Calculated properties

Q: What does DD-r2SCAN give for the complex formed by substitutional F on the O site and substitutional Ta on the Hf site in ordered Hf$_{0.5}$Zr$_{0.5}$O$_2$ in Pc, No. 7 (alloy with ordered site occupancies, energetically preferred defect structure taken separately for each charge) (remark: the pair may not be bound; the supercell may bias an open shell's anisotropy; not checked against measurements)?
A: The slope of the formation energy with tensile biaxial strain in the (001) plane (charge +1, Fermi level at the valence band top) is 26 meV/% and the slope of the formation energy with tensile strain under uniaxial stress along [100] (charge +1, Fermi level at the valence band top) is -5 meV/%.

Q: What does TASK give for CoReB in Pnma, No. 62 (remark: not checked against measurements; the lattice has imaginary phonons at 295 K in one or more functionals)?
A: The ballistic conductance per area (across the (111) plane) is 0.655 ×10¹⁵ S/m² and the ballistic conductance per area (mean over all planes) is 0.558 ×10¹⁵ S/m².

Task: estimate the CCSD(T)//ωB97X-D3(BJ) result for the gas-phase dissociative ionization e⁻ + InBr3(NHMe2) → InBr3⁺ + HNMe2 + 2 e⁻ (remark: not checked against measurements).
Answer: thermochemical threshold energy at 0 K 11.76 eV

Task: estimate the r2SCAN ΔSCF result for an In atom (with a share of the trapped electrons; neighbours O at 2.16, 2.20, 2.25 and 2.29 Å; nearest metal Ga at 2.70 Å; 5.56 Å from the defect) at an O vacancy holding one H (charge -1; as H on metal; the missing O was bonded to 2 In, 1 Ga and 1 Zn; nearest metals In at 2.0 Å, In at 2.2 Å, Zn at 2.5 Å, Ga at 3.0 Å and Zn at 3.1 Å) in non-crystalline In–Ga–Zn oxide with [In]:[Ga]:[Zn] = 2:1:3 (remark: not checked against measurements; a learned potential made the glass; metals trap two of the electrons, and in HSE06 such forms are almost never as stable as charge +1; without the cell's charged background, about 0.2 eV higher per unit of positive charge).
Answer: core-level In 3d binding-energy shift (relative to its element's mean in the defect-free film) -0.35 eV